Computed values

According to r2SCAN, substitutionally Ga-doped MgZnO₂ (Pmc21), Ga_Mg on 3.12% of the Mg sites, 6.6×10²⁰ cm⁻³ (ordered alloy, periodically repeated neutral dopants, lattice constants fixed at the undoped r2SCAN values) (remark: the same calculation in HSE06 missed its lab check) has a SOC-induced change in the optical effective mass (undoped host, rigid-band approximation, same electron concentration) of 0.0 %.